Simulation summary

PBE run on BaCu (space group P63/mmc), Pd substituting for Cu (site 2 of 2), 25% Pd (remark: doubtful: the average over energy may be far from the value at the Fermi level itself, and can even change the other way) finished: near-Fermi-level density of states (DOS, window half-width ≈ 0.4 eV) = 0.753 states/eV per atom
PET-MAD-S 1.6 (machine-learned potential) run on Y2TiAlN4 (space group P-42m) finished: volume = 14.4 Å³ per atom
PBE+D3(BJ) run on HfTiS3Se (space group P3m1), neutral S vacancy (site 2 of 3), 24-atom cell (remark: doubtful: the moment doesn't fit the electron count, so bands are partly filled on this k-mesh) finished: net μ_spin per cell = 1.067 Bohr magnetons, largest single-site spin moment (m_max) = 0.132 Bohr magnetons
PBE+D3(BJ) run on ordered SnS1.5Se0.5 (space group P3m1), V(S)^0 center (site 5 of 6), 36-site supercell finished: mean radial displacement of the defect's first coordination shell (positive outward) = 0.037 Å, maximum host-atom displacement = 0.653 Å
HSE06@PBE run on Ge3Si (space group R-3m) finished: calculated width of the largest electronic gap close to E_F = 0.817 eV, calculated gap between the highest occupied and lowest unoccupied levels = 0.817 eV
PBE0 run on GaAl2N3 (space group P3m1), V(N)^0 center (next to 1 Al and 3 Ga), 24-site supercell finished: calculated gap between the highest occupied and lowest unoccupied levels = 0.000 eV
HSE06 run on TaN, (11-20)-oriented film, around 7 Å in thickness (remark: doubtful: this k-mesh is coarse for a metal) finished: work function = 4.45 eV
PBEsol run on HfZr3O8 (space group Amm2) finished: calculated width of the largest electronic gap close to E_F = 4.075 eV, calculated gap between the highest occupied and lowest unoccupied levels = 4.075 eV